First-principles data

At the r²SCAN molecular dynamics level, the recoil ejection of Hf from the surface of initially bare monoclinic HfO2(-111), then modified (O replaced by 2 Br: 3.1 per nm²) (kick along the outward normal to the Hf atom, which has 5 Hf-O and 2 Hf-Br bonds to the surface and lies 2.43 Å below the highest atom, 1.31 nm² cell at 0 K, one trajectory after a recoil of 18.24 eV) (remark: may be off, as the trajectory didn't conserve energy well) shows a net potential-energy increase ΔEp after 13.35 fs of 2.09 eV, a net potential-energy increase ΔEp after 24.68 fs of 4.85 eV, a net potential-energy increase ΔEp after 40.73 fs of 6.74 eV, a net potential-energy increase ΔEp after 58.73 fs of 8.58 eV, a net potential-energy increase ΔEp after 85.73 fs of 11.32 eV and a net potential-energy increase ΔEp after 121.73 fs of 12.28 eV.